{"compound": "reaction AlH3(N(CH3)3)* → AlH3* + N(CH3)3* on Ru(0001) precovered with 13.8 Al per nm²", "system": "slab cell with a surface area of 1.02 nm²", "method": "rev-vdW-DF2", "remark": "this method missed its lab check on clean surfaces' barriers; the surface itself rearranges; no saddle, as the path falls straight to the products; the top lies below the separated reactants or products", "top of the proposed energy profile, with the gas-phase reactant as the zero of energy [eV]": -0.99}
{"compound": "the reaction MoOCl4* → MoOCl3* + Cl* on Mo(110) precovered with 6.2 O per nm²", "system": "1.12 nm² cell", "method": "rev-vdW-DF2", "remark": "this method missed its lab check on clean surfaces' barriers; no saddle, as the path falls straight to the products", "top of the proposed energy profile, with the gas-phase reactant as the zero of energy [eV]": -4.87}
{"compound": "surface reaction SiH2(CH3)2_ads → SiH(CH3)2_ads + H_ads on single-crystal Ir(111)", "method": "rev-vdW-DF2", "remark": "this method missed its lab check; it probably has a faster way to split; no saddle, as the path falls straight to the products; a reactant or product has no intact minimum", "top of the proposed energy profile, with the gas-phase reactant as the zero of energy [eV]": -0.34}
{"compound": "the reaction Zn(C2H5)2* → Zn(C2H5)* + C2H5* on Rh(111)", "method": "RPBE//rev-vdW-DF2", "remark": "it probably has a faster way to split; no saddle, as the path falls straight to the products; a reactant or product has no intact minimum", "top of the proposed energy profile, with the gas-phase reactant as the zero of energy [eV]": -0.09}